| Formula | Symmetry | Case | Method | Average nearest-neighbour interatomic distance [Å] | Average nearest-neighbor distance at the 8-coordinate Pd site [Å] |
|---|---|---|---|---|---|
| Au2PdSn | Fm-3m | on the lattice of Au2NiSn | r2SCAN meta-GGA | 2.799 | 2.799 |